{"compound": "amorphous phase of In-Ga-Zn-O with 2:1:1 cation stoichiometry", "system": "O atom (bonded to 2 In and 2 Zn at 1.98 to 2.31 Å), quenched structure 4, no defects", "method": "LAK on r2SCAN geometries", "remark": "such values missed their lab check; a learned potential made the glass; the sign means little, as η is near 1", "nuclear quadrupole coupling constant C_Q of ¹⁷O [MHz]": 1.21}